DFT results

Ti3Co3NiPtAl2 (Cm) was studied in BEEF-vdW, where its density of states within about 0.2 eV of the Fermi level equals 0.790 states/eV per atom, its spin polarisation near the Fermi level equals 0.08 % and its largest spin moment on one atom equals 0.970 μB.
Within optB88-vdW, Ni5Co2Sn (No. 139) is found to have a density of states within about 0.2 eV of the Fermi level of 1.019 states/eV per atom, a spin polarisation near the Fermi level of -51.70 % and a largest spin moment on one atom of 1.605 μB.